* HfIn (Pm-3m, no. 221): vdW-DF-cx atomic volume 21.4 A^3/atom